formula, symmetry, case, functional, result
rhombohedral Cu2Cr3SbS8, R-3m, -, HSE12, volume per atom 18.1 Å³/atom
trigonal Ir2Ni, P-3m1, (11-20) in-plane biaxial strain of -0.75%, r2SCAN, lattice strain Δd/d0 of the (11-20) planes 0.488 %
monoclinic MnAt2, C2/m, -, r2SCAN+rVV10, harmonic mean of the directional hole effective masses 0.569 m₀; maximum spin magnetic moment on a single atom 4.634 Bohr magnetons
orthorhombic MgCd3S3Se, Pmmm, "ε_biax = +1.5% in the (100) plane, all other strains zero", BEEF-vdW, calculated E_gap 0.00 eV